crystal & space group & case & functional & formation enthalpy [eV] \\
\hline
Co2PtCu12Al & C2/m & neutral Pt-on-Co antisite, 32-atom cell, from the pure elements & PBEsol & -1.08 \\